Calculations on the splitting of surface-bound (CH3)2NNH2 into surface-bound N(CH3)2 and NH2 on the nitrogen-terminated (10-11) face of the epsilon phase of TaN with harmonic transition-state theory on RPBE//rev-vdW-DF2 yield a 200 °C forward rate constant, log10(k/s⁻¹) of 10.6, a 300 °C forward rate constant, log10(k/s⁻¹) of 11.1, a 400 °C forward rate constant, log10(k/s⁻¹) of 11.5, a log10(k_rev/s⁻¹) at 300 °C, per site at unit coverages of -19.6 and a base-10 logarithm of the reactive sticking coefficient at 300 °C of -0.2.

With ωB97M-V/C-PCM//B3LYP-D4 with no outer waters and a literature proton hydration energy, we obtain for the dissociation of aqueous [Hf(C3H2O4)(OH)2(H2O)3] into [Hf(C3H2O4)(OH)3(H2O)]⁻, H⁺ and H2O (ligand, in any protonation state: malonate) (remark: the same calculation in ωB97M-V/SMD missed its lab check) a pKa value at 25 °C of -0.4.

With HSE06 hybrid DFT, we obtain for a substitutional Cu impurity in c-silicon (q = +1, S = 1, approx. C3v) (remark: the ground state is unsure) a total spin population on the Cu atoms of 0.35 electrons and a total spin population on the Si atoms of 1.65 electrons.

With r2SCAN+rVV10, we obtain for SiMe3(NHSiMe3) adsorbed on bare amorphous InGaZnO4 (associative (non-dissociative) adsorption at 0.86 nm⁻²) (remark: one small patch, and a learned potential made the glass; a bond of the surface opens) a d_min(N_ads-Ga_surf) of 1.99 angstrom, a shortest hydrogen bond donated by the adsorbate's N-H group, H···O distance of 1.85 angstrom, a largest Si-N bond length change upon adsorption of 0.106 angstrom, a largest N-H bond length change upon adsorption of 0.042 angstrom and a largest Si-C bond length change upon adsorption of -0.019 angstrom.